In3NPAs (P3m1), (11-20) surface, 4.0 Å film
functional: r2SCAN+rVV10
electron affinity: 3.75 eV

ZrTiSe4, ultrathin sheet
functional: GGA-PBE
work function: 5.34 eV

HfZrSi2O8 (I-4m2, #119), neutral v_Si (site 2 of 2), 36-atom simulation cell
functional: HSEsol
calculated widest gap near the Fermi level: 3.522 eV
calculated gap between filled and empty levels: 0.283 eV
net spin moment of the cell: 4 μB
largest spin moment on one atom: 0.873 μB

Ga2S2Te (I41md, #109), neutral v_Te, 40-site supercell, all Δμ = 0 relative to the elemental phases
functional: PBE+D3
remark: doubtful: it includes the strain energy of another functional's geometry
formation energy: 2.22 eV

Ga4TeSe3 (P3m1, #156), As_Se (site 1 of 3), doped at 1 in 12, biaxially strained by +2.4% in the (0001) plane
functional: PBE+D3(BJ)
remark: doubtful: the moment doesn't fit the electron count, so bands are partly filled on this k-mesh
net spin moment of the cell: 0.552 μB
largest spin moment on one atom: 0.040 μB

RbAu4In2(101) surface (I4/mcm, #140), 9.1 Å thick film
functional: GGA-PBEsol
work function: 3.40 eV

NaBeAs(11-20) surface (P63/mmc, #194), 5.7 Å thick film
functional: HSEsol
electron affinity: 3.03 eV

diamond cubic elemental silicon, Al_Si, 1 of 32 replaced
functional: GGA-PBE
substitution energy: 0.81 eV

cubic K2SiF6 (Fm-3m)
functional: SevenNet-0 (machine-learned potential)
formation energy: -3.13 eV per atom
expt.: formation enthalpy = -2956 kJ/mol (298 K)

SnSi7C8 (Pm, #6), neutral v_Si (site 1 of 7), 32-atom simulation cell
functional: r²SCAN
mean outward shift of the defect site's first shell of neighbours: 0.232 Å
largest shift of a host atom: 0.307 Å

Heusler LiPd2Ge, neutral v_Ge, 32-site supercell, all Δμ = 0 relative to the elemental phases
functional: r²SCAN
formation energy: 2.05 eV

vacancy-ordered double perovskite rubidium hexabromostannate(IV) (Fm-3m, #225)
functional: GGA-PBEsol
formation energy: -1.36 eV per atom